First-principles data

AlMe3 adsorbed on 4H-SiC(0001), with one H on each top Si atom, coverage 1.02 per nm², intact / r2SCAN+rVV10 / d_min(Al_ads···H_surf), nonbonded: 2.40 Å
AlEt3 adsorbed on Si(110), with one H on each top Si atom, 0.80 intact molecules per nm² / r2SCAN+rVV10 / d_min(Al_ads···H_surf), nonbonded: 2.27 Å